Cleavage fracture on a (10-10) plane decorated with S_N substitutional defects in AlN (aluminum nitride) [P6₃mc] (wurtzite, 1.62 S atoms/nm² (1 per 4 primitive surface cells), charge-neutral supercell, cleaved across an interlayer spacing of 1.79 Å, both faces terminated by Al and N) was studied in HSE06 on r2SCAN geometries (remark: not checked against measurements; may depend on the slab's thickness), where its relaxed ΔW_sep per S atom (bulk-to-surface E_seg, negative if embrittling) equals -4.24 eV, its relative change in relaxed cleavage energy compared with the pristine crystal equals -23.6 % and its relaxed cleavage energy (sum over both faces) equals 3.57 J/m².